Calculated properties

LuAlH6 (space group Fm-3m, cubic) by PBEsol+D3(BJ) (remark: doubtful) -> reciprocal of the direction-averaged inverse hole effective mass 0.615 m₀
Nb2Ir2GaSb (space group I-42d) by r2SCAN+rVV10 -> reciprocal of the direction-averaged inverse hole effective mass 0.415 m₀